crystal & system & theory & remark & result \\
\hline
gaseous TiF3(NH2) & name: amidotrifluorotitanium & PBE0-D3(BJ)//ωB97X-D3(BJ) & not checked against measurements & vertical ionisation energy (VIE) 10.80 eV; adiabatic ionization potential 10.04 eV; E(neutral) − E(anion) with both at the neutral equilibrium geometry 0.36 eV; adiabatic EA 1.10 eV; anion vertical electron detachment energy (VEDE) 1.88 eV \\
gaseous Mo(C6H6)(CO)3 & name: (benzene)tricarbonylmolybdenum & PBE0-D3(BJ)//ωB97X-D3(BJ) & not checked against measurements & vertical ionisation energy (VIE) 7.57 eV; adiabatic ionization potential 7.25 eV; adiabatic EA 0.43 eV; anion vertical electron detachment energy (VEDE) 1.08 eV \\
gaseous MoOF2 & name: difluorooxomolybdenum & CCSD(T)//ωB97X-D3(BJ) & not checked against measurements & vertical ionisation energy (VIE) 9.96 eV; adiabatic ionization potential 9.54 eV; E(neutral) − E(anion) with both at the neutral equilibrium geometry 1.61 eV; adiabatic EA 1.73 eV; anion vertical electron detachment energy (VEDE) 1.78 eV \\
gaseous GaCl3(CO) & name: carbonyltrichlorogallium & PBE0-D3(BJ)//ωB97X-D3(BJ) & not checked against measurements & vertical ionisation energy (VIE) 11.05 eV; adiabatic ionization potential 10.60 eV; E(neutral) − E(anion) with both at the neutral equilibrium geometry 0.36 eV; adiabatic EA 2.04 eV; anion vertical electron detachment energy (VEDE) 3.21 eV \\
gaseous GeClI & name: chloroiodogermylene & CCSD(T)//ωB97X-D3(BJ) & - & vertical ionisation energy (VIE) 9.54 eV \\
gaseous Hf(SiH3)Cl3 & name: trichloro(silyl)hafnium & r²SCAN-D4//ωB97X-D3(BJ) & not checked against measurements & vertical ionisation energy (VIE) 9.51 eV; adiabatic ionization potential 8.82 eV; E(neutral) − E(anion) with both at the neutral equilibrium geometry 1.00 eV; adiabatic EA 1.34 eV; anion vertical electron detachment energy (VEDE) 2.01 eV \\
gaseous CoI3 & name: cobalt triiodide & r²SCAN-D4//ωB97X-D3(BJ) & not checked against measurements & vertical ionisation energy (VIE) 8.87 eV; adiabatic ionization energy (AIE) including structural rearrangement of the cation 9.20 eV; adiabatic EA 3.70 eV \\
gaseous SiF & name: fluorosilylidyne radical & ωB97M-V//ωB97X-D3(BJ) & not checked against measurements & vertical ionisation energy (VIE) 7.26 eV; E(neutral) − E(anion) with both at the neutral equilibrium geometry 0.67 eV; anion vertical electron detachment energy (VEDE) 0.81 eV \\
gaseous iPrCpH & name: 1-isopropylcyclopentadiene & ωB97M-V//ωB97X-D3(BJ) & - & vertical ionisation energy (VIE) 7.99 eV; adiabatic ionization potential 7.76 eV \\
gaseous AlMe2Ph & name: dimethyl(phenyl)aluminium & PBE0-D3(BJ)//ωB97X-D3(BJ) & not checked against measurements & vertical ionisation energy (VIE) 8.94 eV; adiabatic ionization potential 8.44 eV; adiabatic EA 0.23 eV; anion vertical electron detachment energy (VEDE) 0.94 eV \\
gaseous Si(nPr)(OMe) & name: methoxo(propyl)silicon & ωB97M-V//ωB97X-D3(BJ) & not checked against measurements & vertical ionisation energy (VIE) 8.11 eV; adiabatic ionization potential 7.65 eV; adiabatic EA 0.06 eV; anion vertical electron detachment energy (VEDE) 0.25 eV \\
gaseous MoO2(Me-amd)2 & name: bis(N,N'-dimethylacetamidinato)dioxomolybdenum & ωB97M-V//ωB97X-D3(BJ) & not checked against measurements & vertical ionisation energy (VIE) 7.77 eV; adiabatic ionization potential 7.39 eV; adiabatic electron affinity (rearranged anion) 0.96 eV; VDE of the anion after isomerisation 1.94 eV \\
gaseous RhF2Cl & name: chlorodifluororhodium & PBE0-D3(BJ)//ωB97X-D3(BJ) & not checked against measurements & vertical ionisation energy (VIE) 10.89 eV; adiabatic ionization potential 10.82 eV; E(neutral) − E(anion) with both at the neutral equilibrium geometry 3.15 eV \\
gaseous Ni(OH) & name: hydroxonickel & CCSD(T)//ωB97X-D3(BJ) & not checked against measurements; spin-contaminated & vertical ionisation energy (VIE) 8.49 eV; adiabatic ionization potential 8.35 eV; E(neutral) − E(anion) with both at the neutral equilibrium geometry 1.10 eV \\
gaseous MoCl(PMe3) & name: chloro(trimethylphosphine)molybdenum & PBE0-D3(BJ)//ωB97X-D3(BJ) & not checked against measurements & vertical ionisation energy (VIE) 7.21 eV; adiabatic ionization potential 6.41 eV; E(neutral) − E(anion) with both at the neutral equilibrium geometry 0.23 eV; adiabatic EA 0.25 eV; anion vertical electron detachment energy (VEDE) 0.30 eV \\
gaseous RhCp(CO)2 & name: dicarbonyl(cyclopentadienyl)rhodium & B2GP-PLYP-D3(BJ)//ωB97X-D3(BJ) & not checked against measurements & vertical ionisation energy (VIE) 7.67 eV; adiabatic ionization potential 7.54 eV; adiabatic EA 0.64 eV; anion vertical electron detachment energy (VEDE) 1.48 eV \\
gaseous InOI & name: iodooxoindium & r²SCAN-D4//ωB97X-D3(BJ) & not checked against measurements & vertical ionisation energy (VIE) 9.16 eV; adiabatic ionization energy (AIE) including structural rearrangement of the cation 7.95 eV; adiabatic EA 2.21 eV \\
gaseous CH2SiMe3 & name: trimethylsilylmethyl radical & B2GP-PLYP-D3(BJ)//ωB97X-D3(BJ) & not checked against measurements & vertical ionisation energy (VIE) 8.68 eV; adiabatic ionization energy (AIE) including structural rearrangement of the cation 6.46 eV; E(neutral) − E(anion) with both at the neutral equilibrium geometry 0.47 eV; anion vertical electron detachment energy (VEDE) 1.07 eV \\
gaseous GeH(OMe) & name: hydrido(methoxo)germanium & PBE0-D3(BJ)//ωB97X-D3(BJ) & not checked against measurements & vertical ionisation energy (VIE) 9.23 eV; adiabatic ionization potential 8.67 eV; E(neutral) − E(anion) with both at the neutral equilibrium geometry 0.48 eV; adiabatic EA 0.69 eV; anion vertical electron detachment energy (VEDE) 0.82 eV \\
gaseous ZnMe & name: methylzinc & CCSD(T)//ωB97X-D3(BJ) & not checked against measurements & vertical ionisation energy (VIE) 7.30 eV; adiabatic ionization potential 7.24 eV; E(neutral) − E(anion) with both at the neutral equilibrium geometry 0.79 eV; adiabatic EA 0.86 eV; anion vertical electron detachment energy (VEDE) 0.90 eV \\
gaseous ZnEt(NHMe) & name: ethyl(methylamido)zinc & B2GP-PLYP-D3(BJ)//ωB97X-D3(BJ) & not checked against measurements & vertical ionisation energy (VIE) 7.99 eV; adiabatic ionization potential 7.75 eV \\
gaseous SiMe2Cl & name: chlorodimethylsilicon & PBE0-D3(BJ)//ωB97X-D3(BJ) & not checked against measurements & vertical ionisation energy (VIE) 7.89 eV; adiabatic ionization potential 6.76 eV; E(neutral) − E(anion) with both at the neutral equilibrium geometry 0.64 eV; anion vertical electron detachment energy (VEDE) 2.04 eV \\
gaseous RhCp(C2Me2)(CO) & name: (2-butyne)(carbonyl)(cyclopentadienyl)rhodium & ωB97M-V//ωB97X-D3(BJ) & not checked against measurements & vertical ionisation energy (VIE) 7.24 eV; adiabatic ionization potential 6.67 eV; adiabatic electron affinity (rearranged anion) 0.08 eV \\
gaseous ZrI3 & name: zirconium triiodide & PBE0-D3(BJ)//ωB97X-D3(BJ) & - & vertical ionisation energy (VIE) 7.46 eV \\
gaseous IrCl(CO)2 & name: dicarbonylchloroiridium & PBE0-D3(BJ)//ωB97X-D3(BJ) & not checked against measurements & vertical ionisation energy (VIE) 9.55 eV; adiabatic ionization potential 9.41 eV; E(neutral) − E(anion) with both at the neutral equilibrium geometry 1.60 eV; adiabatic EA 2.07 eV; anion vertical electron detachment energy (VEDE) 2.63 eV \\
gaseous AsHMe & name: hydrido(methyl)arsenic & PBE0-D3(BJ)//ωB97X-D3(BJ) & not checked against measurements & vertical ionisation energy (VIE) 8.64 eV; E(neutral) − E(anion) with both at the neutral equilibrium geometry 0.77 eV; adiabatic EA 0.83 eV; anion vertical electron detachment energy (VEDE) 0.83 eV \\
gaseous N2 & name: nitrogen & ωB97M-V//ωB97X-D3(BJ) & unsure, as CCSD(T) disagrees; may be wrong, to judge by measurements & vertical ionisation energy (VIE) 15.97 eV; adiabatic ionization potential 15.95 eV \\
gaseous In(CF3)3 & name: tris(trifluoromethyl)indium & PBE0-D3(BJ)//ωB97X-D3(BJ) & not checked against measurements & vertical ionisation energy (VIE) 10.81 eV; adiabatic ionization potential 9.45 eV; E(neutral) − E(anion) with both at the neutral equilibrium geometry 1.42 eV; adiabatic EA 2.34 eV; anion vertical electron detachment energy (VEDE) 3.40 eV \\
gaseous RuCl(CO)4 & name: tetracarbonylchlororuthenium & PBE0-D3(BJ)//ωB97X-D3(BJ) & not checked against measurements & vertical ionisation energy (VIE) 7.98 eV; adiabatic ionization potential 7.65 eV; E(neutral) − E(anion) with both at the neutral equilibrium geometry 2.15 eV; adiabatic EA 2.76 eV; anion vertical electron detachment energy (VEDE) 3.76 eV \\
gaseous IrO2H2 & name: dihydridodioxoiridium & r²SCAN-D4//ωB97X-D3(BJ) & not checked against measurements & vertical ionisation energy (VIE) 9.49 eV; adiabatic ionization potential 9.24 eV; E(neutral) − E(anion) with both at the neutral equilibrium geometry 1.26 eV \\
gaseous ReCl & name: rhenium monochloride & ωB97M-V//ωB97X-D3(BJ) & not checked against measurements; includes a large, rough spin-orbit shift; a ground state's spin is unsure & vertical ionisation energy (VIE) 8.15 eV; adiabatic ionization potential 8.14 eV; E(neutral) − E(anion) with both at the neutral equilibrium geometry 1.26 eV; adiabatic EA 1.55 eV \\
gaseous TeH(iPr) & name: hydrido(isopropyl)tellurium & r²SCAN-D4//ωB97X-D3(BJ) & not checked against measurements & vertical ionisation energy (VIE) 8.05 eV; adiabatic ionization potential 7.99 eV; adiabatic electron affinity for forming the anion as weakly bound fragments 0.34 eV; vertical detachment energy of the anion (weakly bound fragments) 2.04 eV \\